MgCdAgInS4 in Cm, +1.8% [001]/[010] shear strain | HSE06 | calculated Eg^dir 1.557 eV | 50th-percentile optical transition energy 7.014 eV
Pd2SnS6 in C2/m, in the unit cell of Pd2GeS6 | HSE06+D3(BJ) | calculated Eg^dir 1.511 eV | 50th-percentile optical transition energy 3.130 eV
Lu2C2N4O in C2/c, in the unit cell of La2C2N4O | r2SCAN | calculated Eg^dir 3.694 eV
BeCd4S5 in I-4 | B3PW91 | calculated Eg^dir 2.900 eV